First-principles data

SnGe4S7Se3, sheet
functional: rSCAN
remark: doubtful: it includes the strain energy of another functional's geometry
E_mix (reference: Sn₅S₇Se₃ and Ge₅S₇Se₃ sheets of the same type): 11.20 meV atom⁻¹